First-principles data

| Compound | Space group | Case | Method | Remark | Result |
|---|---|---|---|---|---|
| Zr9V4S | Cmcm, #63 | Zr 3d XPS peak, reference: zirconium, in space group 194 | r2SCAN meta-GGA | - | electron binding energy with the Fermi level taken as zero 178.57 eV; BE shift -0.23 eV; initial-state component of the XPS chemical shift -0.24 eV; screening contribution to the core-level shift 0.01 eV |
| NZP-type RbTi2(PO4)3 | - | - | r2SCAN meta-GGA | - | hole Fröhlich coupling constant 4.50; hole-polaron binding energy E_b 414 meV; mean LO phonon frequency ω_LO 86 meV |
| BaV6O11 | Cmcm, #63 | - | r²SCAN+U and HSE06 | - | highest polar LO phonon frequency 740 1/cm |
| Ba(OH)2·H2O | Pmc21 | holes | HSE06+SOC | - | Seebeck coefficient at 900 K and a carrier concentration of 1e+18 cm⁻³ 867 μV K⁻¹; Seebeck coefficient at 900 K and a carrier concentration of 1e+19 cm⁻³ 668 μV K⁻¹; Seebeck coefficient at 900 K and a carrier concentration of 1e+20 cm⁻³ 470 μV K⁻¹; Seebeck coefficient at 900 K and a carrier concentration of 1e+21 cm⁻³ 272 μV K⁻¹ |
| AgGaAl4S8 | P-42m, #111 | - | r2SCAN meta-GGA | - | maximum Pockels coefficient r_max 1.52 pm/V; (n³r)_max 16.3 pm/V; maximum electro-optic figure of merit n³r/ε (ε along the field) 2.20 pm/V |
| EuHfS3 | Pnma | at 600 K | r2SCAN meta-GGA | - | Λ_median of heat-carrying phonons 8.5 nm; median heat-carrier speed 2.1 km s⁻¹; median heat-carrier lifetime 4.8 ps |
| Mn2PtS6 | C2/m, #12 | evaluated at temperature T = 300 K | r²SCAN+rVV10 | - | 3rd-order/2nd-order force ratio in percent for thermal displacements with classical statistics 16; percentage of the inverse lifetime of heat-carrying phonons due to four-phonon collisions 6; off-diagonal contribution to lattice thermal conductivity in percent 0.00 |
| monoclinic Ba2BiSbO6 | - | - | r2SCAN meta-GGA | - | heat of formation -2.24 eV/atom |
| LaAgSnSe3 | P2_1/m, #11 | evaluated at temperature T = 300 K | r²SCAN+rVV10 | - | upper cut-off frequency enclosing 50% of the integrated spectral thermal conductivity κ(ω) 26 1/cm; upper cut-off frequency enclosing 90% of the integrated spectral thermal conductivity κ(ω) 111 1/cm |
| Cs3Fe2S4 | Pnma, #62 | - | r²SCAN+rVV10 | - | average vibrational frequency of the cesium atoms 61 1/cm; average vibrational frequency of the iron atoms 198 1/cm; average vibrational frequency of the sulfur atoms 213 1/cm |
| NiPd3S4 | P4_2/m, #84 | - | r2SCAN meta-GGA | - | static relative permittivity 20.7 |
| SrY2Si2S8 | Cc, #9 | conduction-band electrons | r²SCAN+SOC | The electrons are so heavy that they may hop rather than move in bands, which the calculation assumes | Seebeck coefficient at room temperature and a carrier concentration of 1e+18 cm⁻³ -691 μV K⁻¹; Seebeck coefficient at room temperature and a carrier concentration of 1e+19 cm⁻³ -493 μV K⁻¹; Seebeck coefficient at room temperature and a carrier concentration of 1e+20 cm⁻³ -295 μV K⁻¹; Seebeck coefficient at room temperature and a carrier concentration of 1e+21 cm⁻³ -102 μV K⁻¹ |
| Ba2Cu2ThSe5 | C2/m, #12 | evaluated at temperature T = 300 K | r²SCAN+rVV10 | - | upper cut-off frequency enclosing 50% of the integrated spectral thermal conductivity κ(ω) 36 1/cm; upper cut-off frequency enclosing 90% of the integrated spectral thermal conductivity κ(ω) 69 1/cm |
| ZnGaAlO4 | Imma, #74 | conduction-band electrons | HSE06+SOC | - | Seebeck coefficient at room temperature and a carrier concentration of 1e+18 cm⁻³ -348 μV K⁻¹; Seebeck coefficient at room temperature and a carrier concentration of 1e+19 cm⁻³ -163 μV K⁻¹; Seebeck coefficient at room temperature and a carrier concentration of 1e+20 cm⁻³ -45 μV K⁻¹ |
| GdY3V4O16 | C222, #21 | - | r2SCAN meta-GGA | without LO-TO splitting | highest-frequency Γ mode without LO–TO splitting 916 1/cm |
| SrCoAs2O7 | P2_1/c, #14 | - | r²SCAN+U | without LO-TO splitting | highest-frequency Γ mode without LO–TO splitting 901 1/cm |
| V2B3 | Cmcm, #63 | - | r2SCAN meta-GGA | - | intrinsic resistivity at 300 K 13.0 μΩ·cm |
| Cu2CdSnSeS3 | Cm, #8 | conduction-band electrons | HSE06+SOC | - | Seebeck coefficient at 900 K and a carrier concentration of 1e+18 cm⁻³ -392 μV K⁻¹; Seebeck coefficient at 900 K and a carrier concentration of 1e+19 cm⁻³ -209 μV K⁻¹; Seebeck coefficient at 900 K and a carrier concentration of 1e+20 cm⁻³ -83 μV K⁻¹ |
| gold(I) chloride | I4_1/amd, #141 | p-type conduction | HSE06+SOC | - | Seebeck coefficient at 600 K and a carrier concentration of 1e+18 cm⁻³ 533 μV K⁻¹; Seebeck coefficient at 600 K and a carrier concentration of 1e+19 cm⁻³ 338 μV K⁻¹; Seebeck coefficient at 600 K and a carrier concentration of 1e+20 cm⁻³ 164 μV K⁻¹; Seebeck coefficient at 600 K and a carrier concentration of 1e+21 cm⁻³ 66 μV K⁻¹ |
| K3AuGe4 | Pmmn, #59 | p-type conduction | HSE06+SOC | - | Seebeck coefficient at room temperature and a carrier concentration of 1e+18 cm⁻³ 579 μV K⁻¹; Seebeck coefficient at room temperature and a carrier concentration of 1e+19 cm⁻³ 380 μV K⁻¹; Seebeck coefficient at room temperature and a carrier concentration of 1e+20 cm⁻³ 182 μV K⁻¹; Seebeck coefficient at room temperature and a carrier concentration of 1e+21 cm⁻³ 54 μV K⁻¹ |
| gold(I) sulfide | Pn-3m, #224 | Au 4f7/2 XPS peak | HSE06 hybrid DFT | - | E_B referred to the valence-band maximum (VBM) 82.06 eV |
| BaSi2As2 | P4_2mc, #105 | - | r2SCAN meta-GGA | - | orientationally averaged static dielectric constant ε(0) 16.6; mean energy ⟨ħω⟩ of the polar phonon modes 18 meV; ⟨ħω_ph⟩ 25 meV |
| Cu2MgSiTe3S | Cm, #8 | - | HSE06 hybrid DFT | - | optical dielectric constant 7.55; optical index n 2.75; birefringence 0.162; electronic zero-frequency reflectivity R(0) 0.218; electronic polarizability 32.6 Å³ per formula unit |
| Mg2Ni2Ta2O9 | P-3c1, #165 | - | r²SCAN+U | - | magnetic moment per atom 0.00 μB/atom |